Calculations on an O atom (neighbours Ga at 1.85 Å (which has 4 O), In at 2.09 Å (5 O), In at 2.23 Å (5 O); 2.83 Å from the defect) at an O vacancy (charge +2; the missing O was bonded to 3 In and 1 Ga; nearest metals In at 2.2 Å, Ga at 2.2 Å, In at 2.4 Å, In at 2.9 Å and Zn at 3.5 Å) in amorphous InGaZnO4 with HSE06 ΔSCF on r2SCAN geometries (remark: not checked against measurements; a learned potential made the glass; without the cell's charged background, about 0.2 eV higher per unit of positive charge) yield a core-level O 1s binding-energy shift (relative to its element's mean in the defect-free film) of 0.42 eV.
With HSE06 ΔSCF on r2SCAN geometries, we obtain for an oxygen–silicon divacancy (VO–VSi) in quartz (O2Si) in P3_221, #154 (charge 0, atom: O with 2 Si at 1.59 Å, 2.5 Å from the defect) (remark: such values missed their lab check; the pair came apart as it relaxed) a core-level O 1s binding-energy shift (relative to the perfect crystal) of -0.23 eV.
Calculations on an O atom (bonded to 4 La at 2.33 to 2.57 Å; 5.7 Å into the amorphous La2O3 from the interface) in a stack of amorphous HfO2 capped with amorphous La2O3 with HSE06 ΔSCF (remark: atoms' shifts narrowly missed their lab check; one small model of the interface) yield a core-level O 1s binding-energy shift (relative to the mean line inside the amorphous La2O3) of -0.06 eV.